r²SCAN+U shifted to the HSE06 gap predicts that KVCl2F (space group P4/mmm) has a direct absorption onset at α = 1 μm⁻¹ of 5.67 eV, a calculated absorption onset energy minus bandgap of 1.85 eV, a direct absorption onset at α = 10 μm⁻¹ of 5.72 eV, an absorption coefficient at 589 nm from direct transitions of 0.00 per μm and an ideal solar conversion efficiency of a 0.5 micron thick PV cell without phonon-assisted absorption of 0.0 %.